Within r2SCAN+rVV10, the (11-1) surface of C4H4N4O2Zn in P21/c (ending in half a plane of O2H2 over N) is found to have an energy of occupied surface states above the valence band maximum of 0.63 eV and a mean tensile surface stress (τ11 + τ22)/2 of -0.1 N/m.

Within r2SCAN+rVV10, Ba4Bi2O (001) in I4/mmm, No. 139 (Ba-terminated, with Bi beneath) is found to have an energy of occupied surface states above the valence band maximum of 0.48 eV and a mean tensile surface stress (τ11 + τ22)/2 of 0.7 N/m.

Within r2SCAN, the (010) surface of Bi3NbO7 in C2221 (ending in O (out of 4 O) over 2 Bi, 3 O (out of 4 O) and 2 O) is found to have an energy of occupied surface states above the valence band maximum of 0.19 eV and a mean tensile surface stress (τ11 + τ22)/2 of 0.3 N/m.

Within r2SCAN, weberite-type La3TaO7 (011) (O-terminated, with 2 O beneath) is found to have an energy of occupied surface states above the valence band maximum of 0.33 eV and a mean tensile surface stress (τ11 + τ22)/2 of 1.6 N/m.